Simulation summary

ordered Hf₀.₁₂₅Ti₀.₈₇₅Si (space group Pm) by r2SCAN meta-GGA (remark: doubtful: it includes the strain energy of another functional's geometry) => E_form -0.79 eV per atom